{"compound": "VWS2Te2", "space_group": "P-6m2", "method": "rVV10", "formation energy [eV/atom]": -0.42}
{"compound": "chalcopyrite zinc silicon diphosphide", "space_group": "#122", "system": "-1% biaxial strain in the (100) plane", "method": "r2SCAN meta-GGA", "V/N [A^3/atom]": 18.7}
{"compound": "Ru2Ge3", "space_group": "P-4c2", "method": "SCAN", "computed smallest valence-to-conduction band gap at the same k-point [eV]": 0.412, "observed": "band gap = 0.34 eV (tetragonal high-temperature phase, high-temperature phase, gap derived from resistivity, resistivity vs temperature)"}
{"compound": "Ga2GeTe", "space_group": "#122", "method": "DFT (PBEsol)", "remark": "without LO-TO splitting", "highest optical phonon frequency at Γ [cm-1]": 287}
{"compound": "ordered Ge2.5Sn1.5C3", "space_group": "#8", "method": "DFT (PBEsol)", "remark": "without LO-TO splitting", "highest optical phonon frequency at Γ [cm-1]": 1314}
{"compound": "CdSnGeZnO4", "space_group": "Pm", "method": "HSE06 hybrid DFT", "computed smallest valence-to-conduction band gap at the same k-point [eV]": 1.931}
{"compound": "PtRuSc2", "space_group": "#123", "method": "DFT (PBEsol)", "formation energy [eV/atom]": -0.96}
{"compound": "ordered Mg0.2Hg0.8Se", "space_group": "#119", "method": "HISS", "computed electronic band gap [eV]": 0.75}